Computed values

Formula; Space group; Case; Functional; Result
monoclinic CoCrIr; P2₁/m; -; r2SCAN; mean distance from Co to its 12 nearest neighbours 2.549 Å
monoclinic CoCu₂IrPt₂; C2/m; superlattice with a 1 + 1 repeat; PBEsol; "mean distance from Co to its 12 nearest neighbours 2.634 Å; mean distance from Ir to its 12 nearest neighbours 2.638 Å"